First-principles data

When SnS (Pnma) is measured, the band gap is 1.1 eV (orthorhombic, approximate).
Q: What does HSEsol give for α-stannous sulfide (No. 62)?
A: The calculated maximum bandgap in the neighbourhood of the Fermi energy is 1.304 eV and the calculated HOMO-LUMO gap is 1.304 eV.

Q: What does EV93 give for the (110) face of Co$_2$NiAl$_3$ (No. 123) (film thickness 8.0 Å)?
A: The electron work function is 4.4 eV.

Q: What does r²SCAN give for BaPtIn$_2$ (No. 63)?
A: The average volume per atom is 27 Å^3/atom.

Task: estimate the rev-vdW-DF2 result for Ge2SeTe (Pmc21) (remark: without LO-TO splitting).
Answer: top zone-centre optical mode 205 cm⁻¹

Task: estimate the PBEsol result for a neutral H interstitial in Ta13W3 (Amm2) (32-atom cell, W-rich).
Answer: defect formation energy -0.6 eV

Q: What does MACE-MPA-0 (machine-learned potential) give for BaYbLuNiO$_5$ (No. 44)?
A: The average volume per atom is 13 Å^3/atom.

Q: What does GAM give for As incorporated on the S sublattice (next to 4 Mg) in Mg$_3$Cd$_3$S$_2$Se$_4$ (No. 156) (substitution level 1/8)?
A: The net spin magnetisation per cell is 1 Bohr magnetons and the largest local spin magnetic moment μ$_{spin}$ is 0.292 Bohr magnetons.

Q: What does SevenNet-0 (machine-learned potential) give for Zr substituting for Ti in TiRuPtAl (P4mm) (1 in 8)?
A: The energy of substitution is 0.4 eV.